Calculated properties

trigonal In2CuAgNi2 (P3m1) by TM => density of states within about 0.2 eV of the Fermi energy 0.490 states/eV per atom
La4PdZn (P4/mcc), (101) surface, 9.3 Å film by DFT (PBEsol) => E_surf 0.88 J m⁻²
LiMgBN2 (I-4m2), (100) surface, 11.3 Å film by HSE06 hybrid DFT => theoretical E_g 3.64 eV
rhombohedral SnRe3S4Te4 (R3m) by rev-vdW-DF2 => density of states within about 0.4 eV of the Fermi energy 0.417 states/eV per atom
hexagonal Rh6NbHf (P-6m2), Au_{Rh} (site 2 of 2), substitution level 1/18 by r2SCAN meta-GGA => substitution energy E_sub 0.40 eV
BeCd3SeTe3 (Cm) by SG4 => hole effective mass m_h* harmonically averaged over directions 0.248 mₑ
Ti6VMoC4 (R3m), neutral C vacancy (next to 1 Mo, 4 Ti and 1 V), 24-atom cell by r2SCAN meta-GGA => density of states within about 0.4 eV of the Fermi energy 0.730 states/eV per atom
tetragonal NiIr2Sc3 (P4/mmm) by vdW-DF-cx => theoretical E_g 0.00 eV